First-principles data

## RbIrSe2 (space group P-3m1)
DFT (r2SCAN) results
electron effective mass: 0.38 electron masses

## orthorhombic PbZnS2 (space group Pmn21, #31)
DFT (r2SCAN) results
electron effective mass: 0.49 electron masses

## Zn2GeSiAs4 (space group I-4)
DFT (PBEsol) results
remark: doubtful
electron effective mass: 0.05 electron masses

## monoclinic HgBiOS (space group C2, #5)
DFT (r2SCAN) results
electron effective mass: 0.37 electron masses

## rhombohedral PbHg4S4Se (space group R3m, #160)
PBEsol+D3(BJ) results
remark: doubtful: the gap is so narrow that the bands may be inverted
electron effective mass: 0.06 electron masses

## monoclinic BeInAlTe2Se2 (space group C2, #5)
DFT (r2SCAN) results
electron effective mass: 0.21 electron masses

## monoclinic GaAl4As2N3 (space group C2, #5)
DFT-LDA results
electron effective mass: 0.31 electron masses

## ScYO4 (space group Cm)
BLYP results
electron effective mass: 3.71 electron masses

## tetragonal PtSeO4 (space group I-4, #82)
DFT (r2SCAN) results
electron effective mass: 0.66 electron masses

## triclinic ZnCd4S3Te2 (space group P1, #1)
DFT (PBEsol) results
electron effective mass: 0.09 electron masses

## orthorhombic InAsO4 (space group Cmcm, #63)
MS-PBEl results
electron effective mass: 0.29 electron masses

## monoclinic K2CaZrS4 (space group P2/m, #10)
DFT-LDA results
electron effective mass: 0.51 electron masses

## Mg2InSbO6 (space group R3)
DFT (PBEsol) results
electron effective mass: 0.30 electron masses

## rhombohedral Ba3La4O9 (space group R32, #155)
DFT (r2SCAN) results
electron effective mass: 0.64 electron masses

## SrAgSCl (space group P4/nmm)
MGGAC results
electron effective mass: 0.38 electron masses

## trigonal LiTlS (space group P3m1, #156)
N12 results
electron effective mass: 0.47 electron masses